First-principles data

clean W(110) surface, surface W atom (bonded to 10 W, and to S and F of the adsorbate; level with the adsorbate-free surface's top heavy atom) beside reacted SF6 (split into FS (on W) and 5 × F (on W)), adsorption density 0.88 nm⁻² / r²SCAN on r²SCAN+rVV10 geometries (remark: other products may be lower) / W Bader charge (ground state) 0.34 e / Bader charge of W with the core hole (hole charge included) -0.20 e
La on Zr's site in a stack of orthorhombic Hf0.5Zr0.5O2 between TiN(111) electrodes with 5.6 more O per nm², 2.9 Å from the electrode's outer plane at interface 2, at a site bonded to 6 O, 6.3×10¹³ per cm² / DFT-r2SCAN (remark: one site in one model; not checked against measurements) / ΔEf at the electrode Fermi energy (reference states: dhcp-La, hcp-Zr) -0.42 eV